Computed values

When a top Hf atom (originally bonded to 6 F; already out on the surface, 6.3 Å from its lattice site) carrying 1 hfac (the surface has 1 F fewer) on HfO2(-111) (monoclinic, fluorinated surface, 18.3 F/nm²) (with surface reconstruction, 1.31 nm² surface cell) is calculated with r²SCAN+rVV10 (remark: the surface has many rebuilt forms, and lower ones may exist; the surface is metastable, as it has a lower form), the Bader charge q of the hafnium atom is 2.85 e, the total Bader charge of the ligands is -0.61 e, the Δz of the Hf atom (positive outward) is -0.63 Å, the shortest hafnium–surface bond length is 2.07 Å and the number of remaining Hf–surface bonds is 4. When interstitial O near the HfO2/GaN(0001) interface (5.4 Å into the GaN from interface 2, the N face, (000-1), of GaN against HfO2, bonded to 4 Ga at charge +2, bonded to 2 Ga + 1 N at charge 0) is calculated with HSE (remark: one site in one model; a metastable level; includes a wider rearrangement of the stack; the defect moves or rebonds away from this site; this method missed its lab check; includes rebonding), the ε_vert(+1→0) − E_VBM(GaN) is 2.98 eV, the Franck-Condon relaxation energy in charge state 0 after the vertical transition from +1 is 1.67 eV, the ε_vert(0→+1) − E_VBM(GaN) is -0.22 eV, the Franck-Condon relaxation energy in charge state +1 after the vertical transition from 0 is 1.53 eV and the ΔQ = (Σ m_i ΔR_i²)^½ between charge states +1 and 0 is 20.0 amu^½ Å.